DFT results

[PET-OMAD-S (machine-learned potential)] InScN2 (space group Cm): lowest q = 0 optical phonon frequency ν_opt (minus sign if imaginary) = 92.62 cm-1
[PET-OMat-S (machine-learned potential)] MoSSe, sheet, +1% biaxial strain in its plane: lowest q = 0 optical phonon frequency ν_opt (minus sign if imaginary) = 199.0 cm-1
[DFT-PBE] α-Ta2C (space group P-3m1), +2% biaxial strain in the (0001) plane: lowest q = 0 optical phonon frequency ν_opt (minus sign if imaginary) = 117.4 cm-1
[DFT (LDA)] monoclinic InBAl2P4 (space group Pm): lowest q = 0 optical phonon frequency ν_opt (minus sign if imaginary) = 80.16 cm-1